Calculations on the Mn-In-Sn compound Mn6InSn in P-6m2 with PBE (remark: not the ground state) yield a mean density of states in a window of roughly ±0.2 eV centred on EF of 1.089 states/eV per atom, a spin polarisation of the electronic states near the Fermi level of 3.30 % and a largest single-site spin moment (m_max) of 1.808 μB. Calculations on scandium vanadium silicide (ScVSi2) in Pmc21 (under uniaxial strain of +1.5% in the [001] direction) with PBE yield a mean density of states in a window of roughly ±0.2 eV centred on EF of 0.397 states/eV per atom, an elastic strain energy of 1.352 meV per atom and a stress along the uniaxial loading direction (positive for tension) of 1.951 GPa.